Within LAK, O in place of N in the a-HfO2 stack between TaN(001) electrodes (at a depth of 4.5 Å into the electrode from interface 1, bonded to 6 Ta, 8.0×10¹³ cm⁻²) (remark: one site in one model) is found to have a Bader charge of the O atom of -1.47 e.

the splitting of surface-bound C2H4 into 2 surface-bound CH2 fragments on silicon-terminated NbSi2(10-12) was studied in harmonic transition-state theory on rev-vdW-DF2 (remark: this method missed its lab check on barriers), where its log₁₀ of the forward rate constant kf (s⁻¹) at 200 °C equals 3.8, its log₁₀ of the forward rate constant kf (s⁻¹) at 300 °C equals 5.4, its log₁₀ of the forward rate constant kf (s⁻¹) at 400 °C equals 6.6, its log10(k_rev/s⁻¹) at 300 °C, per site at unit coverages equals 1.9 and its base-10 logarithm of the reactive sticking coefficient at 300 °C equals -2.0.

Within r2SCAN-D4/SMD//B3LYP-D4, the aqueous cleavage of the Si-Si bond of Si(OH)3-SiH3 (a cluster model of silicon) by water (6 further explicit waters, in pure water, an alternative to the lowest path found, associative path) (remark: this method missed its lab check) is found to have an overall free-energy barrier ΔG‡ (25 °C, largest climb from the reactants or any earlier minimum) of 81.4 kJ mol⁻¹.

a free-standing (001) film of 7 cation layers cut from rutile (P42/mnm) GeO2 (bare) was studied in one-shot HSE06 on r2SCAN+rVV10 orbitals and geometries (remark: not checked against measurements; the k-mesh can miss a band edge), where its energy from the valence band maximum to the vacuum level (average of both surfaces) equals 8.15 eV, its χ (mean of both faces) equals 5.61 eV and its calculated band-gap energy (counting any surface states) equals 2.5 eV.

An In atom (neighbours O at 2.11, 2.14, 2.16, 2.20, 2.26 and 2.28 Å; nearest metal Zn at 2.90 Å; 5.02 Å from the defect) at an O vacancy (charge +1; the missing O was bonded to 1 In, 1 Ga and 1 Zn; nearest metals Zn at 1.7 Å, Ga at 1.9 Å, In at 2.7 Å, Zn at 3.3 Å and Zn at 3.3 Å) in amorphous multicomponent oxide with In, Ga and Zn cations in a mole ratio of 5:1:6 was studied in LAK on r2SCAN geometries (remark: a learned potential made the glass; it may ionize in a larger cell; this form is never the stable one in HSE06), where its atomic s spin population ρs in the PAW sphere equals 0.003 electrons, its p-orbital spin population in the atom's PAW sphere equals 0.003 electrons and its atomic d spin population ρd within the PAW radius equals 0.001 electrons.

Within r2SCAN with half a core hole, an O atom (of a hydroxyl; neighbours Zn at 1.97 Å (which has 5 O), In at 2.13 Å (6 O); H at 0.984 Å; 0.98 Å from the defect) at interstitial H (charge +1; as a hydroxyl; nearest metals Zn at 2.3 Å, In at 2.6 Å, Ga at 2.6 Å, Zn at 2.7 Å and In at 3.0 Å) in a-InGaZnO4 (cooling rate 270 K/ps) (remark: such values missed their lab check; a learned potential made the glass) is found to have a shift in the O K-edge absorption threshold with respect to the same atom without the defect of 1.48 eV and an O K-edge XAS centroid shift vs. the same atom in the defect-free structure of 1.48 eV.

CH2NH2 adsorbed on W(110) was studied in r2SCAN+rVV10//rev-vdW-DF2 (remark: the same calculation in rev-vdW-DF2 missed its lab check), where its formation energy relative to CH4(g), NH3(g) and H2(g) equals -0.31 eV.

Within HSE06, Si on Hf's site in a stack of monoclinic HfO2(010) between Mo(110) electrodes with 5.6 more O per nm² (3.1 Å from the electrode's outer plane at interface 1, in the monoclinic HfO2, at a site bonded to 7 O, 9.4×10¹³ per cm²) (remark: one site in one model; includes another atom's leaving its site; a hybrid's energy for a metal is a doubtful reference; not checked against measurements) is found to have a defect formation energy (DFE) at the electrode EF for Si and Hf(hcp) reservoirs of 3.52 eV.

Al(N(CH3)2)(C2H5)2 adsorbate on Al3Ta(110) with Al termination was studied in optB88-vdW//rev-vdW-DF2 (remark: the same calculation in rev-vdW-DF2 missed its lab check; some starts fell apart, so it may be short-lived), where its Ead (negative = bound) equals -2.10 eV and its ΔE_form (ref. Al(s), CH4(g), NH3(g), H2(g)) equals 2.11 eV.

The band of the umbrella of CH3 bonded to Si (3 modes per cell) at the reacting site after the step O-H* + SiMe3(OEt) → O-SiMe3* + EtOH on amorphous SiO2 with 4.1 OH per nm² (1.5 nm² cell) was studied in r2SCAN+rVV10 (remark: such values missed their lab check in r2SCAN+rVV10; one small patch, and a learned potential made the glass; the product may have lower forms), where its harmonic vibrational frequency of the band's lowest mode equals 1271 cm^-1 and its ω_harm (highest mode of the band) equals 1279 cm^-1.

gaseous SnH(OH)3⁺ (doublet, cation of: hydridotrihydroxotin) was studied in ωB97X-D3(BJ), where its Hirshfeld atomic charge of Sn equals 0.94 e, its Hirshfeld charge q of the H atom bonded only to the central Sn equals 0.04 e, its minimum Hirshfeld charge of any OH ligand equals -0.10 e, its max q_Hirshfeld(OH ligand) equals 0.06 e, its Sn Hirshfeld spin population equals 0.00 and its Hirshfeld spin on the terminal H bound directly to the central Sn equals 0.00.

Within r2SCAN+rVV10, the OCH3 adsorption complex on clean Cu(111) (molecular adsorption, coverage 1.14 nm⁻²) is found to have a shortest bond from adsorbate O to surface Cu of 2.00 Å, a largest change in d(C–O) from the free to the adsorbed molecule of 0.070 Å and a largest change in d(C–H) from the free to the adsorbed molecule of -0.016 Å.

Intact adsorbed MeOH on bare MgO(100) surface (θ = 0.71 nm⁻²) was studied in r2SCAN on r2SCAN+rVV10 geometries, where its E_vac(with adsorbate) − E_vac(without adsorbate) equals -0.07 eV.

the reaction chain-C6* → 2 CCC* on Si-terminated C54-TiSi2(111) (chain-C6: a chain of bare carbon atoms) was studied in harmonic transition-state theory on r2SCAN+rVV10//rev-vdW-DF2 (remark: the same calculation in rev-vdW-DF2 missed its lab check on barriers; the surface itself rearranges; a much lower path may exist), where its log₁₀ of the forward rate constant kf (s⁻¹) at 200 °C equals -4.1, its log₁₀ of the forward rate constant kf (s⁻¹) at 300 °C equals -0.9, its log₁₀ of the forward rate constant kf (s⁻¹) at 400 °C equals 1.3 and its log10(k_rev/s⁻¹) at 300 °C, per site at unit coverages equals -0.1.

ferroelectric orthorhombic (Pca2_1) ZrO2(001) sandwiched between short-circuited Si-terminated CoSi2(001) electrodes (ferroelectric: 8 cation layers, single domain, electrodes: fluorite-type CoSi2 strained to the ferroelectric, interfaces: abrupt, polarization reference: cubic fluorite) was studied in LDA on r2SCAN+rVV10 geometries (remark: the same calculation in HSE06 missed its lab check), where its electron barrier height for polarization directed away from the interface equals 1.09 eV, its electron injection barrier at the electrode to which the polarization points equals 1.08 eV, its hole injection barrier at the electrode from which the polarization points away equals 2.69 eV and its hole barrier Φh at the interface with positive bound polarization charge equals 2.69 eV.

The band of the antisymmetric deformation of SiH3 bonded to Ge (2 modes per cell) at the reacting site after the step SiH4(g) → SiH3* + H* (at two bonded surface atoms (bare Ge and bare Ge)) on otherwise hydrogen-terminated Si(110) surface (A_cell = 1.3 nm²) was studied in rev-vdW-DF2 (remark: not checked against measurements; the product may have lower forms), where its integrated IR absorption intensity per cell, polarised along the surface normal equals 3.1 km/mol.